{"compound": "Cr10MnCu", "space_group": "C2/m", "method": "r2SCAN meta-GGA", "remark": "doubtful: the cells may be in different spin or electronic states, so their differences needn't come from the stated change", "highest zone-center phonon frequency of the computed cell [cm⁻¹]": 293.8}